Simulation summary

Q: What does DFT (PBEsol) give for YCuBC [P4/nmm]?
A: The average DOS within approximately ±0.2 eV of the Fermi level is 0.273 states/eV per atom, the isotropic shear modulus μ (Hill approximation) is 87.42 GPa, the VRH-averaged elastic modulus E is 219.3 GPa, the elastic stiffness c11 is 259.9 GPa, the elastic stiffness c12 is 107.0 GPa and the elastic stiffness c13 is 85.03 GPa.

Q: What does BLYP give for ZrTiPd2Si4 [P4mm]?
A: The cell volume per atom is 16.7 A^3/atom.

Q: What does PET-OMat-S (machine-learned potential) give for CsRb2InCl6 [R3]?
A: The lowest zone-center optical phonon frequency (negative if imaginary) is 43.07 cm-1.

Q: What does r²SCAN+D3(BJ) give for monoclinic HfBaAs₂O₈ [#12] (remark: doubtful)?
A: The conduction-band effective mass is 0.50 mₑ.

Task: estimate the MS0 result for L12 Pd₃Cr (-1.5% [001] uniaxial strain).
Answer: cell volume per atom 14.3 A^3/atom

Task: estimate the DFT (PBEsol) result for AgSnSb [P3m1].
Answer: cell volume per atom 24.2 A^3/atom

Task: estimate the DD-r²SCANH result for tetragonal beta-Bi₂O₃.
Answer: calculated band gap 3.16 eV
Experimentally, Bi2O3 (P-421c) has a band gap of 2.58 eV (β, tetragonal).

Q: What does hybrid DFT (HSE06) give for Au4CuAl [Cmmm]?
A: The average DOS within approximately ±0.2 eV of the Fermi level is 0.247 states/eV per atom.